Calculations on YInCO in R-3m with DFT-r2SCAN yield a m<sub>e</sub>* of 0.26 m_e.

With DFT-HSE06, we obtain for MnCoAl in P4/nmm (remark: doubtful) a C<sub>44</sub> of 102.2 GPa, a Poisson's ratio (Voigt–Reuss–Hill average) of 0.236, a polycrystalline P-wave velocity of 5.064 km s⁻¹, a speed of sound (shear waves, polycrystal) of 2.977 km s⁻¹ and a Debye characteristic temperature from elastic data of 405.1 K.

With HISS, we obtain for Ga<sub>2</sub>AlPSb<sub>2</sub> in P3m1 (biaxially strained by -2% in the (10-10) plane) an energy difference ΔE with respect to the unstrained lattice of 9.670 meV/atom and a mean in-plane stress (negative in compression) of -3.084 GPa.

With r2SCAN+D3(BJ), we obtain for LaFClI in R3m (+0.75% biaxial strain in the (0001) plane) an energy difference ΔE with respect to the unstrained lattice of 1.200 meV/atom and a mean in-plane stress (negative in compression) of 0.916 GPa.

Calculations on Cd2PAt in I-42d with DFT-PBEsol yield an E<sub>f</sub> of -0.26 eV per atom.

With GW (G₀W₀@HSE06), we obtain for Mg2SiGeAs4 in I-4 a theoretical band gap of 2.01 eV.

Calculations on LaNaOS in P4/nmm with optB88-vdW (remark: without LO-TO splitting) yield a highest-frequency Γ mode without LO–TO splitting of 479 1/cm.

With DFT-PBEsol, we obtain for BaSrCa<sub>2</sub>O<sub>2</sub>S<sub>2</sub> in P3m1 a theoretical band gap of 3.15 eV.